a-HfO2 with OH coverage of 6.7 nm⁻², surface Hf atom (bonded to 6 O, and to C of the adsorbate; 3.2 Å below the adsorbate-free surface's top heavy atom) beside intact adsorbed 1,3-dimethylimidazol-2-ylidene, surface concentration Γ = 0.84 nm⁻² / r²SCAN ΔSCF on r²SCAN+rVV10 geometries (remark: its lab check passed, but had no case like this; one small patch, and a learned potential made the glass; its calibration, in a metal, may not carry over; less sure for a transition metal in a compound) / binding energy Eb of the hafnium 4f7/2 level with respect to the vacuum level of the surface without adsorbates (calibrated to one measured line) 20.66 eV